Calculated properties

- diamond cubic Si (space group Fd-3m), B on Si's site next to interstitial Fe, charge +1, Cs but nearly C3v symmetry, local vibrational mode: the highest of 2: r²SCAN ¹¹B→¹⁰B isotope shift of the harmonic frequency for the defect's B atom 25.8 cm-1, change in harmonic wavenumber when one silicon-28 atom 2.10 Å from the defect's boron is replaced by silicon-30 -1.7 cm-1
- aluminium arsenide, H–H complex (H$_{i}$–H$_{i}$), charge 0, nearly D2d symmetry, local vibrational mode: the highest of 3, mainly a stretch of H-H: r²SCAN isotope shift of the harmonic frequency on replacing both H atoms of the defect with D -1155.6 cm-1, H/D wavenumber ratio in the harmonic approximation on deuteration of both of the defect's hydrogen atoms 1.414